DFT results

near-interfacial O_i defect in an a-HfO<sub>2</sub>/a-InGaZn<sub>4</sub>O<sub>7</sub> stack (0.3 Å deep into amorphous HfO<sub>2</sub> (interface 2), Q = +2 bonded to 1 O, Q = -2 bonded to 1 Hf + 1 In + 1 Zn) was studied in TASK (remark: one site in one model; a metastable level in HSE06; the glass itself may hold the carrier; includes a wider rearrangement of the stack; not converged with the cell's size; the same calculation in HSE06 missed its lab check), where its transition level above valence band of amorphous InGaZn4O7 (-1/-2) equals 0.82 eV. near-interfacial Ga_i defect in an a-Al<sub>2</sub>O<sub>3</sub>/a-InGaZn<sub>4</sub>O<sub>7</sub> stack (0.2 Å into amorphous Al<sub>2</sub>O<sub>3</sub> from interface 1, bonded to 4 O at charge +3 and to 3 O + 2 Zn at charge +1) was studied in HISS (remark: one site in one model; a metastable level in HSE06; not converged with the cell's size; the same calculation in HSE06 missed its lab check), where its transition level above valence band of amorphous InGaZn4O7 (+2/+1) equals 2.32 eV.